Computed values

We ran r2SCAN+U on Na3Ni2GaO6 [#12] and found that its hole effective mass mh* at 2° from [100] is 1.6 m₀, its hole effective mass at 2° from the normal to the ab plane is 15 m₀ and its hole effective mass along the b axis is 21 m₀.